Simulation summary

RPBE on rescaled r²SCAN geometries predicts that a free-standing (112) slab, 0.66 nm thick, of NbP (space group I4<sub>1</sub>md) (asymmetric slab of 6 atomic layers, ordered O adlayer (3.4 atoms/nm²) on the Nb-terminated top surface) has a N(E<sub>F</sub>) per atom of the conductor of 0.574 states/(eV atom). RPBE on rescaled r²SCAN geometries gives an isolated [100] wire in vacuum, 0.98 nm in diameter, of PtSi (space group Pnma) (28-atom Pt<sub>14</sub>Si<sub>14</sub> repeat unit) (remark: partly reconstructed from the ideal cut) a density of states at the Fermi level of 0.265 states/(eV atom). RPBE on rescaled r²SCAN geometries gives a free-standing 1.32 nm diameter [100] nanowire of ScAl (space group Pm-3m) (24 atoms per repeat, as Al12Sc12) a density of states at the Fermi level of 0.816 states/(eV atom). PBEsol + non-self-consistent spin-orbit coupling on rescaled r²SCAN geometries gives a free-standing (0001) slab, 1.78 nm thick, of Re (space group P6<sub>3</sub>/mmc) (thickness of 8 atomic planes) a density of states at the Fermi level of 0.600 states/(eV atom). LDA on PBEsol geometries gives a random distribution of silicon vacancies in CoSi (space group P2<sub>1</sub>3) (defect site fraction 6.2/100 overall, 12% on Si sites, spin-polarized with FM initial guess) (remark: not fully relaxed) a density of states at the Fermi level of 0.81 states/(eV atom). RPBE on rescaled r²SCAN geometries gives an isolated [010] wire in vacuum, 1.02 nm in diameter, of TiSi (space group Pnma) (20-atom Ti<sub>10</sub>Si<sub>10</sub> repeat unit) a density of states at the Fermi level of 0.696 states/(eV atom). r²SCAN predicts that an isolated [100] wire in vacuum, 0.92 nm in diameter, of HfSi<sub>2</sub> (space group Cmcm) (15-atom Hf<sub>5</sub>Si<sub>10</sub> repeat unit) (remark: partly reconstructed from the ideal cut; magnetic here, unlike the bulk, perhaps spuriously; its moments gain little, and may vanish with more k-points) has a density of states at the Fermi level of 0.328 states/(eV atom). PBEsol predicts that randomly distributed substitutional Zn on Al sites in ScAl<sub>3</sub> (space group Pm-3m) (Al-site fraction 8%, overall site fraction 5.8/100) has a density of states at the Fermi level of 0.32 states/(eV atom).